Computed values

| formula | system | functional | remark | ²H quadrupole coupling constant C_Q [MHz] | quadrupolar asymmetry |
|---|---|---|---|---|---|
| amorphous InGaZnO4 | H atom (neighbours Zn at 1.66 Å (which has 3 O), In at 2.00 Å (4 O); nearest O at 2.69 and 2.78 Å) at an O vacancy holding one H (charge +1; as H on metal; the missing O was bonded to 3 In and 1 Zn; nearest metals Zn at 1.8 Å, In at 2.1 Å, In at 2.4 Å, In at 2.5 Å and Ga at 3.6 Å) | LAK on r2SCAN geometries | such values missed their lab check, which had only other elements; a learned potential made the glass | 0.073 | 0.05 |